Simulation summary

| Formula | Symmetry | Method | Result |
|---|---|---|---|
| LiY3MgAs4 (lithium yttrium magnesium arsenide) | R3m, No. 160 | r2SCAN+rVV10 | rigidity modulus 53 GPa; E-modulus 128 GPa |
| As2 Ga1 In1 S1 Zn1 | Cm, No. 8 | r²SCAN | mass per unit volume 5.07 g/cm^3; energy relative to competing phases 67 meV atom⁻¹; energy of cohesion 3.11 eV per atom |